Simulation summary

[r2SCAN+SOC] trigonal zirconium platinum antimonide (Zr6PtSb2) (space group P31m, no. 157), indium dopant on an antimony site, 1/12 substitution: substitution energy = 1.4 eV